Computed values

gas-phase reaction SiH2(NHMe2) → SiH2 + HNMe2; PBE0-D3(BJ); Si-N bond length to the leaving ligand in the reactant 2.006 Å; total Wiberg-Mayer bond order to the leaving ligand 0.56; inverse compliance constant of the breaking bond 133 N/m; sum of Bader atomic charges over the leaving ligand in the reactant 0.02 e; D_e to unrelaxed fragments 168 kJ/mol